crystal  space group  system  method  average strain perpendicular to the loading direction [%]
Sb₄Te₃  R-3m, No. 166  [0001] axis strained uniaxially by +1.2%  r2SCAN+D3(BJ)  -0.260
scandium zirconium phosphide ScZrP₂  R-3m, No. 166  [0001] axis strained uniaxially by +2.4%  r²SCAN  -0.685
1T-TiS2  P-3m1  -1% uniaxial strain along [0001]  r2SCAN+D3(BJ)  0.060
TeAs₂  P-3m1, No. 164  [1-100] axis strained uniaxially by +1.5%  r2SCAN+D3(BJ)  -0.591
SrFeCr2O8  P-3m1  +2% uniaxial strain along [11-20]  r²SCAN  -0.768
BaAlGeH  P3m1, No. 156  [0001] axis strained uniaxially by +0.5%  PBEsol  -0.080
Ge₃Si₂C  P3m1, No. 156  [0001] axis strained uniaxially by -3%  r²SCAN  0.529
wurtzite CdS  P6₃mc, No. 186  [1-100] axis strained uniaxially by -0.5%  HSE06  0.176
magnesium aluminum oxide MgAl₁₀O₁₆  R3m, No. 160  [1-100] axis strained uniaxially by +1.6%  HSE06  -0.394
VSiC₂  P3m1, No. 156  [11-20] axis strained uniaxially by +0.5%  r²SCAN  -0.116
Al₄SiC₄  P6₃mc, No. 186  [0001] axis strained uniaxially by +2%  HSE06  -0.210
lead cadmium selenide PbCdSe₂  P6₃mc, No. 186  [11-20] axis strained uniaxially by -3%  r²SCAN  0.986